DFT results

vdW-DF2 run on Mg3La3Cu3As2P4 (space group Cm) (remark: doubtful: it includes the strain energy of another functional's geometry) finished: ΔE_mix vs. P3m1 MgLaCuP2 and P3m1 MgLaCuAs2 = 2.471 meV per atom
SevenNet-0 (machine-learned potential) run on Pd6Pt2In (space group Immm) finished: V/N = 16 Å³ per atom
PBEsol run on Cu2CdGeS3Te(010) surface (space group Cm), 7.9 Å film finished: E_vac − E_CBM = 4.0 eV
r2SCAN run on yttrium platinum arsenide (YPt5As) (space group P4/mmm), point defect Si_{As}, 1 in 4 finished: electronic density of states near the Fermi level (within about 0.4 eV) = 0.219 states/eV per atom
r2SCAN+rVV10 run on TiCo intermetallic (space group Pnma), (100) face, 10.4 Å film finished: work function Φ = 3.5 eV
HSE06 run on CdGePAs(010) surface (space group Cc), 16.5 Å film finished: specific surface energy = 0.6 J/m^2
r2SCAN run on ScPdCu intermetallic (space group Cmcm), (100) face, 6.4 Å film finished: electronic density of states near the Fermi level (within about 0.2 eV) = 0.494 states/eV per atom
PBEsol+DMFT run on Sr2LaFe3O9 (space group P-3m1) finished: largest local d moment surviving at long times in the paramagnet = 3.976 μ_B, largest instantaneous d-electron local moment = 4.104 μ_B
PBEsol+DMFT run on vanadium molybdenum sulfide (VMo2S4) (space group P-1), point defect Cr_{Mo}, 1 in 8 (remark: doubtful: the cells may differ in a second way, such as a distortion that only some of them made, so their differences needn't come from the stated change) finished: largest local d moment surviving at long times in the paramagnet = 2.079 μ_B, largest instantaneous d-electron local moment = 2.529 μ_B
LDA run on magnesium yttrium nickel silicide (MgYNi2Si2) (space group P-3m1), (11-20) face, 6.0 Å film (remark: doubtful: it includes the strain energy of another functional's geometry) finished: specific surface energy = 1.7 J/m^2
r2SCAN run on SrScCuTe3 (space group Cmcm), (110) surface, 12.1 Å film finished: E_vac − E_VBM = 4.6 eV
PBEsol run on zirconium platinum silicide (ZrPtSi) (space group P-62m) finished: C44 = 107.7 GPa, Poisson's ratio (Voigt–Reuss–Hill average) = 0.298, aggregate compressional wave velocity VP = 5.438 km s⁻¹, speed of sound (shear waves, polycrystal) = 2.916 km s⁻¹, Debye characteristic temperature from elastic data = 383.8 K